Simulation summary

## monoclinic HfO₂(010) film with Mo(110) top and bottom electrodes and 5.6 × 10¹⁴ cm⁻² of extra oxygen, Hf atom (bonded to 5 O at 1.99 to 2.41 Å and 1 Mo at 3.44 Å; 2.0 Å from the defect's centre; 2.6 Å into the monoclinic HfO2(010) from the electrode's outer plane) at an O vacancy (1.7 Å into the monoclinic HfO2(010) from the electrode's outer plane) in a stack
PBEsol ΔSCF on r2SCAN geometries results
remark: atoms' shifts narrowly missed their lab check; one small model of the interface; a final state screened by an electron from the metal, up to 1 eV under the poorly screened one; the oxide's binding energies are probably too high
difference of the Hf 4f binding energy from that of gaseous HfF4 (the solid's counted from the Fermi level, and the gas's from the vacuum level): -9.09 eV